Calculated properties

SrMgZnGe2(1 0 0) (space group #119), 8.8 Å film
functional: PBEsol
vacuum work function: 3.4 eV

RuTlF6 (space group R-3m)
functional: SCAN+rVV10
effective mass of electrons: 2.99 mₑ

Ag2CuAl4 (space group #44), neutral V_Al center (next to 5 Ag, 3 Al and 4 Cu), 35-atom cell, from the pure elements
functional: HSE06
remark: doubtful: it includes the strain energy of another functional's geometry
defect formation enthalpy ΔHf: 0.7 eV

HfGeO4 (space group #125)
functional: r2SCAN
reflectivity R(λ = 589 nm): 12.93 %
real refractive index (589 nm): 2.123
extinction coefficient κ (λ = 589 nm): 0.000
onset of the high-absorption region (α ≥ 10/μm): 4.778 eV

Rh2CoAl(11-20) (space group #156), 8.0 Å film
functional: PBEsol
magnetization M: 0.4 μB per atom

Ca8PdAu5Zn2 (space group #42)
functional: r2SCAN
electronic density of states near the Fermi level (within about 0.4 eV): 0.530 states/eV per atom
alloy formation enthalpy from the Pmm2 parent compounds Ca4Au3Zn and Ca4Pd3Zn: -0.659 meV atom⁻¹

BaAu2AgGa (space group I-4m2), (100) surface, 6.7 Å film
functional: r2SCAN+SOC
electronic density of states near the Fermi level (within about 0.2 eV): 0.382 states/eV per atom

Mo2Pd3(0 0 1) (space group #139), 9.9 Å film
functional: PBEsol+DMFT
maximum dynamically screened moment of a d shell in the paramagnetic state: 0.209 μ_B
largest unscreened (instantaneous) d-shell local moment: 1.804 μ_B
quasiparticle mass enhancement factor m*/mb: 1.168

MgCd2Te3(1 1 0) (space group #36), 9.0 Å film
functional: r2SCAN
ionization potential: 5.9 eV

Pu4SeS3 (space group Pm-3m), neutral S vacancy, 32-atom cell
functional: PBEsol
electronic density of states near the Fermi level (within about 0.4 eV): 2.973 states/eV per atom
spin polarization near the Fermi level: 88.17 %
net magnetic moment of the simulation cell (spin only): 91.42 μ_B
max. atomic spin moment ms: 4.981 μ_B

TiVZn4(1 1 0) (space group #123), 5.8 Å film
functional: WC
electronic density of states near the Fermi level (within about 0.2 eV): 0.861 states/eV per atom

YTiNbIr2 (space group I-4m2)
functional: rev-vdW-DF2
electronic density of states near the Fermi level (within about 0.2 eV): 0.672 states/eV per atom

La3In2(0 1 0) (space group #71), 11.1 Å film
functional: mBEEF
remark: doubtful: it includes the strain energy of another functional's geometry
surface energy γ: 0.9 J/m^2

Ba4ZrTa2RuO12 (space group R-3m)
functional: PBEsol
calculated bandgap energy: 0.8 eV

La4AsTe3(10-10) (space group #166), 6.4 Å film
functional: PET-MAD-S 1.6 (machine-learned potential)
surface energy γ: 1.0 J/m^2

Hf4NbMoC5N (space group #1)
functional: AM05
electronic density of states near the Fermi level (within about 0.4 eV): 0.397 states/eV per atom